DFT results

| compound | space group | theory | result |
|---|---|---|---|
| ferroelectric RbH2PO4 | Fdd2 | r²SCAN | mean Bader charge (Rb) 0.90 e; mean Bader charge (H) 0.67 e; mean Bader charge (P) 3.86 e; mean Bader charge (O) -1.53 e |
| W3Ti | P4/mmm | r²SCAN | mean Bader charge (Ti) 1.22 e; mean Bader charge (W) -0.41 e |
| C8H12Cl6CuN4S2 | P-1 | r²SCAN+rVV10 | mean Bader charge (Cu) 0.97 e; mean Bader charge (C) 0.36 e; mean Bader charge (N) -1.32 e; mean Bader charge (H) 0.32 e; mean Bader charge (S) 0.39 e; mean Bader charge (Cl) -0.53 e |
| In(IO3)2(OH)·H2O | P-1 | r²SCAN+rVV10 | mean Bader charge (In) 2.08 e; mean Bader charge (H) 0.62 e; mean Bader charge (I) 2.73 e; mean Bader charge (O) -1.18 e |
| Al2Ga4Ag2Mg3 | P-3m1 | r²SCAN | mean Bader charge (Mg) 1.58 e; mean Bader charge (Ag) -1.10 e; mean Bader charge (Ga) -1.18 e; mean Bader charge (Al) 1.10 e |
| Nb9Co2S6 | P-62m | r²SCAN | mean Bader charge (Co) -1.37 e; mean Bader charge (Nb) 1.05 e; mean Bader charge (S) -1.12 e |
| C18H13Br | P-1 | r²SCAN+rVV10 | mean Bader charge (C) -0.04 e; mean Bader charge (H) 0.06 e; mean Bader charge (Br) -0.10 e |
| In9YCa2 | P4/mmm | r²SCAN | mean Bader charge (Ca) 1.29 e; mean Bader charge (Y) 1.47 e; mean Bader charge (In) -0.45 e |
| AlZn3Ag6 | P2_1/m | r²SCAN | mean Bader charge (Ag) -0.33 e; mean Bader charge (Zn) 0.29 e; mean Bader charge (Al) 1.15 e |
| CoRb2F4 | I4/mmm | r²SCAN+U | mean Bader charge (Rb) 0.90 e; mean Bader charge (Co) 1.53 e; mean Bader charge (F) -0.83 e |
| WAg2O2F4 | Pbcn | r²SCAN | mean Bader charge (Ag) 0.82 e; mean Bader charge (W) 3.19 e; mean Bader charge (O) -0.99 e; mean Bader charge (F) -0.71 e |
| MgRhPt2 | Cmmm | r²SCAN | mean Bader charge (Mg) 1.63 e; mean Bader charge (Rh) -0.04 e; mean Bader charge (Pt) -0.80 e |